Computed values

Q: What does r²SCAN+rVV10//rev-vdW-DF2 give for CHCN* → CH* + CN* on Al-terminated NiAl(100) (remark: not checked against measurements)?
A: The reaction energy (each species adsorbed separately) is 0.22 eV.

Q: What does optB88-vdW//rev-vdW-DF2 give for Al–Cl bond cleavage in Al(N(CH3)2)Cl2* yielding Al(N(CH3)2)Cl* and Cl* on the Al/Ru termination of RuAl(110) (remark: this method puts whole depositions too far uphill)?
A: The reaction energy (each species adsorbed separately) is 0.13 eV.

Task: estimate the rev-vdW-DF2 result for the elementary step Rh(acac)* + H* → Rh* + Hacac* on the Rh(100) surface (Hacac: acetylacetone (enol), acac: acetylacetonate) (remark: this method puts whole depositions too far uphill).
Answer: reaction energy (each species adsorbed separately) 0.06 eV

Task: estimate the rev-vdW-DF2 result for the reaction Al(C2H5)2(acac)* → Al(C2H5)(acac)* + C2H5* on Al/Cu-terminated η2-CuAl(001) (axes b < c < a) (acac: acetylacetonate) (remark: this method puts whole depositions too far uphill).
Answer: reaction energy (each species adsorbed separately) -0.60 eV